DFT results

When wurtzite ZnS (P6<sub>3</sub>mc) is calculated with GGA-PBE, the density is 4.005 g/cm³, the mean distance to the nearest neighbour is 2.357 Å, the lattice constant a is 3.846 Å, the lattice constant c is 6.307 Å and the mean distance from the S site to its 4 nearest neighbours is 2.359 Å. Experiment gives it a density of 4.09 g/cm³ (wurtzite 2H, X-ray density) and a = 3.82, c = 6.26 Å (hexagonal).